DFT results

barium indium oxide Ba₃InO₅ (I4/mcm) by r2SCAN meta-GGA => volume per atom 18.2 Å³/atom
YLuVAsO8 (I-4m2) by r2SCAN+D3(BJ)-ATM => mean clamped-ion dielectric constant 3.711, static refractive index n(0) averaged over directions 1.926, refractive index difference n_e − n_o 0.164